DFT results

P-4m2 AlInAs2(112) [zincblende (110)] on I-42d CuAlTe2(110), fit 2 by r2SCAN+rVV10 (remark: not checked against measurements) → valence offset (film less substrate) -0.48 eV, conduction offset (film less substrate) -0.91 eV
P42/mnm GeO2(110) on P63/mmc GaSe(0001) by r2SCAN+rVV10 with HSE06 band edges → valence offset (film less substrate) -3.55 eV, conduction offset (film less substrate) -1.60 eV
C2/m As2Te3(100) on R-3c AlF3(0001) by r2SCAN+rVV10 → work of separation 0.20 J/m², shortest distance across 2.78 Å, interface dipole -1.76 eV
C2/m NbAs2(20-1) on I-42d CuAlSe2(101) by r2SCAN+rVV10 → shortest distance across 2.36 Å, interface dipole 0.38 eV
interface between CaGe and GaN(0001) by r2SCAN → interface energy 1.08 J/m²
amorphous Ge0.9Sm0.1O1.95 on GaN by r2SCAN with hybrid band edges (remark: a learned potential made the glass; this method failed a lab check: barrier for electrons; 4f levels left out) → electron barrier 1.021 eV
film of RuSb₂(101) on PbS(100) by r2SCAN+rVV10 → work of separation 0.84 J/m², shortest distance across 2.46 Å, interface dipole 0.76 eV
PtSe₂/arsenene bilayer by r2SCAN+rVV10 with HSE06 band edges → electron barrier from the lower sheet into the upper -0.419 eV